Simulation summary

crystal; system; method; remark; result
GaN(101̄0) whose top Ga and N atoms carry one OH and one H respectively, after adsorbing 4.1 HCl per nm²; reaction HCl(g) → HCl(surface, split or whole), periodic surface cell, 0.99 nm² in area; r2SCAN+rVV10; "not checked against measurements; a rebuilt layer, which a real surface needn't reach"; "cumulative average reaction energy up to this coverage, starting from zero -1.20 eV; average reaction energy from 2.0 per nm² to this coverage -1.17 eV"
bare buckled-dimer Ge(100), p(2×2) cell, following sulfur adsorption to 12.5 × 10¹⁴ cm⁻²; reaction S(g) → S(surface), periodic surface cell, 1.28 nm² in area; RPBE//r2SCAN+rVV10; "r2SCAN+rVV10 missed its lab check on metals; a rebuilt layer, which a real surface needn't reach"; cumulative average reaction energy up to this coverage, starting from zero -3.49 eV
Br-covered Rh(100) at a coverage of 7.0 Br atoms/nm², starting from the clean surface; reaction 1/2 Br2(g) → Br(surface), periodic surface cell, 1.15 nm² in area; r2SCAN+rVV10; "this method missed its lab check; its electronic state is in doubt; r2SCAN+rVV10's magnetism here may be an artefact"; "cumulative average reaction energy up to this coverage, starting from zero -2.41 eV; average reaction energy from 3.5 per nm² to this coverage -2.06 eV"
Br-substituted H/4H-SiC(0001) (one H atop each outermost Si, 6.1 H per nm² replaced); reaction H(surface) + HBr(g) → Br(surface) + H2(g), periodic surface cell, 0.98 nm² in area; RPBE//r2SCAN+rVV10; "r2SCAN+rVV10 missed its lab check on metals; on the hexagonally stacked one of this polytype's two terraces"; "cumulative average reaction energy up to this coverage, starting from zero -0.29 eV; average reaction energy from 3.1 per nm² to this coverage -0.03 eV"
initially bare Ir(100), after adsorbing 13.6 S per nm²; reaction 1/2 S2(g) → S(surface), 1.18 nm² cell; RPBE//r2SCAN+rVV10; "r2SCAN+rVV10 missed its lab check; a rebuilt layer, which a real surface needn't reach"; "cumulative average reaction energy up to this coverage, starting from zero -1.36 eV; average reaction energy from 10.2 per nm² to this coverage 0.10 eV"